First-principles data

Crystal  Space group  Case  Functional  Remark  Ratio of maximum to minimum island width  Proportion of the island's total edge length in steps running along [1-12] [%]
Cu  Fm-3m  large monolayer island on the (110) surface, unreconstructed, Wulff shape at 0 K from the step along [1-10], the step along [1-12] and the step along [001]  r²SCAN+rVV10 on rescaled PBEsol geometries  this method missed its lab check; not converged with the slab's thickness or the k-mesh; sensitive to numerical error, as the lowest step costs so little  6.52  4